alpha-quartz silica (P3221, #154), complex formed by C substituting for Si and As substituting for Si, charge 0, spin 1/2, about C1 symmetry, nucleus: O with 1 Si at 1.62 Å and 1 As at 1.73 Å, 1.73 Å from the atom with the most spin, the lower in isotropic coupling's size of 2 such
functional: HSE06
remark: this charge is never the stable one
principal ¹⁷O hyperfine value (smallest in size): -12.3 MHz
principal ¹⁷O hyperfine value (middle in size): -12.6 MHz
principal ¹⁷O hyperfine value (largest in size): -33.4 MHz
core-polarization part of the isotropic ¹⁷O hyperfine coupling: 4.79 MHz

monoclinic ZrO2 (P21/c), vacancy of O, charge +1, spin 1/2, on the O site with 3 Zr at a mean 2.09 Å, about C1 symmetry, nucleus: O with 4 Zr at 2.10 to 2.28 Å, 4.98 Å from the atom with the most spin
functional: HSE06
principal ¹⁷O hyperfine value (smallest in size): -4.54 MHz
principal ¹⁷O hyperfine value (middle in size): -4.65 MHz
principal ¹⁷O hyperfine value (largest in size): -8.32 MHz
core-polarization part of the isotropic ¹⁷O hyperfine coupling: 0.74 MHz

monoclinic hafnium oxide (P21/c, #14), Ta interstitial, charge 0, spin 1/2, about C1 symmetry, nucleus: O with 4 Hf at 2.11 to 2.26 Å, 3.29 Å from the atom with the most spin
functional: HSE06
principal ¹⁷O hyperfine value (smallest in size): -13.3 MHz
principal ¹⁷O hyperfine value (middle in size): -13.5 MHz
principal ¹⁷O hyperfine value (largest in size): -24.1 MHz
core-polarization part of the isotropic ¹⁷O hyperfine coupling: 2.33 MHz

α-alumina, complex formed by N substituting for O and C substituting for Al, charge -1, spin 1/2, about C1 symmetry, nucleus: O with 1 C at 1.44 Å and 3 Al at 1.94 to 2.13 Å, 1.44 Å from the atom with the most spin
functional: HSE06
remark: this charge is never the stable one
principal ¹⁷O hyperfine value (smallest in size): -5.91 MHz
principal ¹⁷O hyperfine value (middle in size): -8.84 MHz
principal ¹⁷O hyperfine value (largest in size): -39.7 MHz
core-polarization part of the isotropic ¹⁷O hyperfine coupling: 5.91 MHz

cubic yttrium oxide, N substituting for O, charge 0, spin 1/2, about C1 symmetry, nucleus: O with 4 Y at 2.26 to 2.33 Å, 3.04 Å from the atom with the most spin
functional: HSE06
principal ¹⁷O hyperfine value (smallest in size): -4.10 MHz
principal ¹⁷O hyperfine value (middle in size): -4.14 MHz
principal ¹⁷O hyperfine value (largest in size): -17.9 MHz
core-polarization part of the isotropic ¹⁷O hyperfine coupling: 3.72 MHz

IGZO (P2/m, #10), vanadium substituting for Ga, Ga and Zn ordered in rows, charge +1, spin 1/2, about Cs symmetry, nucleus: O with 1 Ga at 1.87 Å, 2 Zn at 2.02 Å and 1 V at 2.12 Å, 2.12 Å from the atom with the most spin
functional: HSE06
principal ¹⁷O hyperfine value (smallest in size): 0.42 MHz
principal ¹⁷O hyperfine value (middle in size): 3.13 MHz
principal ¹⁷O hyperfine value (largest in size): 4.07 MHz
core-polarization part of the isotropic ¹⁷O hyperfine coupling: -0.46 MHz

rutile titanium dioxide (P42/mnm, #136), Cu substituting for Ti, charge 0, spin 3/2, about C1 symmetry, nucleus: O with 3 Ti at 1.91 to 2.00 Å, 3.54 Å from the atom with the most spin, mean of 2 alike
functional: HSE06
remark: a lower, rearranged state exists
principal ¹⁷O hyperfine value (smallest in size): -0.27 MHz
principal ¹⁷O hyperfine value (middle in size): -0.57 MHz
principal ¹⁷O hyperfine value (largest in size): -5.26 MHz
core-polarization part of the isotropic ¹⁷O hyperfine coupling: 1.34 MHz

wurtzite ZnO (P63mc), Au on Zn's site, charge 0, spin 1/2, about Cs symmetry, nucleus: O with 4 Zn at 1.98 Å, 3.23 Å from the atom with the most spin
functional: HSE06
remark: rough, as it's sensitive to the k-mesh
principal ¹⁷O hyperfine value (smallest in size): -4.36 MHz
principal ¹⁷O hyperfine value (middle in size): -4.44 MHz
principal ¹⁷O hyperfine value (largest in size): -8.45 MHz
core-polarization part of the isotropic ¹⁷O hyperfine coupling: 0.87 MHz

rutile tin dioxide (P42/mnm, #136), Ti substituting for Sn, charge +1, spin 1/2, about C2v symmetry, nucleus: O with 1 Ti at 1.97 Å and 2 Sn at 2.09 Å, 2.79 Å from the atom with the most spin, mean of 4 alike
functional: HSE06
principal ¹⁷O hyperfine value (smallest in size): 0.87 MHz
principal ¹⁷O hyperfine value (middle in size): 0.98 MHz
principal ¹⁷O hyperfine value (largest in size): -11.5 MHz
core-polarization part of the isotropic ¹⁷O hyperfine coupling: 3.31 MHz

sinoite (disilicon dinitride oxide), complex formed by a N vacancy defect and F substituting for O, charge -1, spin 1/2, about C1 symmetry, nucleus: O with 2 Si at 1.63 to 1.64 Å, 4.39 Å from the atom with the most spin
functional: HSE06
principal ¹⁷O hyperfine value (smallest in size): -19.2 MHz
principal ¹⁷O hyperfine value (middle in size): -19.4 MHz
principal ¹⁷O hyperfine value (largest in size): -22.8 MHz
core-polarization part of the isotropic ¹⁷O hyperfine coupling: 0.37 MHz

4H-silicon carbide (P63mc, #186), O substituting for C, 4H polytype, charge +1, spin 1/2, on the hexagonal site of C, about Cs symmetry, nucleus: O with 3 Si at 1.83 to 1.85 Å, part of the defect, 2.6 Å from the atom with the most spin
functional: HSE06
principal ¹⁷O hyperfine value (smallest in size): -190 MHz
principal ¹⁷O hyperfine value (middle in size): -190 MHz
principal ¹⁷O hyperfine value (largest in size): -215 MHz
core-polarization part of the isotropic ¹⁷O hyperfine coupling: 3.12 MHz

hafnium silicate (I41/amd, #141), Si on the Hf site, charge -1, spin 1/2, about C1 symmetry, nucleus: O with 2 Si at 1.65 to 1.75 Å and 1 Hf at 2.35 Å, 1.75 Å from the atom with the most spin
functional: HSE06
principal ¹⁷O hyperfine value (smallest in size): -70.4 MHz
principal ¹⁷O hyperfine value (middle in size): -70.7 MHz
principal ¹⁷O hyperfine value (largest in size): -93.6 MHz
core-polarization part of the isotropic ¹⁷O hyperfine coupling: 4.70 MHz

β-gallium oxide (C2/m, #12), complex formed by an O vacancy defect and N substituting for O, charge 0, spin 1/2, on the O site with 3 Ga at a mean 1.91 Å and the O site with 4 Ga at a mean 2.01 Å, about Cs symmetry, nucleus: O with 4 Ga at 1.88 to 2.07 Å, 1.88 Å from the atom with the most spin
functional: HSE06
remark: this charge is never the stable one
principal ¹⁷O hyperfine value (smallest in size): -31.7 MHz
principal ¹⁷O hyperfine value (middle in size): -32.1 MHz
principal ¹⁷O hyperfine value (largest in size): -53.1 MHz
core-polarization part of the isotropic ¹⁷O hyperfine coupling: 5.14 MHz

cubic indium oxide, Co substituting for In, charge +1, spin 1/2, on the In site with 6 O at a mean 2.18 Å, about S6 symmetry, nucleus: O with 1 Co at 1.94 Å and 3 In at 2.22 to 2.27 Å, 1.94 Å from the atom with the most spin, mean of 6 alike
functional: HSE06
principal ¹⁷O hyperfine value (smallest in size): -9.32 MHz
principal ¹⁷O hyperfine value (middle in size): -16.5 MHz
principal ¹⁷O hyperfine value (largest in size): 19.9 MHz
core-polarization part of the isotropic ¹⁷O hyperfine coupling: -8.06 MHz

periclase (magnesium oxide), complex formed by the H interstitial and a Mg vacancy defect, charge 0, spin 1/2, about C4v symmetry, nucleus: O with 5 Mg at 2.02 to 2.06 Å, 3.05 Å from the atom with the most spin, mean of 4 alike
functional: HSE06
remark: HSE06, which gave the structure, may spread the hole too far
principal ¹⁷O hyperfine value (smallest in size): 2.15 MHz
principal ¹⁷O hyperfine value (middle in size): 2.16 MHz
principal ¹⁷O hyperfine value (largest in size): -12.2 MHz
core-polarization part of the isotropic ¹⁷O hyperfine coupling: 3.86 MHz

HZO (Pc, #7), Ga substituting for Hf, polar orthorhombic phase, Hf and Zr in alternate (001) planes, charge +1, spin 1, about C1 symmetry, nucleus: O with 1 Ga at 1.95 Å and 2 Zr at 2.05 to 2.20 Å, 2.73 Å from the atom with the most spin
functional: HSE06
remark: a lower, rearranged state exists
principal ¹⁷O hyperfine value (smallest in size): 0.06 MHz
principal ¹⁷O hyperfine value (middle in size): 1.04 MHz
principal ¹⁷O hyperfine value (largest in size): -9.70 MHz
core-polarization part of the isotropic ¹⁷O hyperfine coupling: 2.96 MHz